DFT results

At the TASK level, scheelite-type BaWO4 (I41/a) shows a calculated band gap of 5.88 eV.
At the PBEsol level, Ti3IrN (Cmcm) shows a volume of 13.2 Å³/atom.
At the r2SCAN level, a (110) slab of Pd$_{5}$Sc$_{2}$Ge$_{3}$ (#36) shows a surface energy of 1.32 J/m2.
At the r2SCAN level, Al$_{4}$CdO$_{7}$ (#15) shows a magnetic moment of 0.00 μB/atom.
According to PBEsol, a neutral titanium vacancy defect in Ti$_{5}$Si$_{3}$ (#140) (at the Ti-rich extreme) has a formation energy of 2.61 eV.
At the r2SCAN level, Np$_{3}$Na$_{5}$O$_{12}$ (#189) shows a share of the equilibrium shape on {0001} of 0.0 %.
According to the study of adsorption in BEEF-vdW (on RPBE's structures), a (014) slab of ordered TiGe$_{0.75}$Si$_{0.25}$ (#11) has a spread of the adsorption energy of O over BEEF-vdW's ensemble of 0.28 eV.
According to DD-r2SCANH with spin-orbit coupling, In$_{3}$ScS$_{6}$ (#6) has a calculated band gap of 2.60 eV.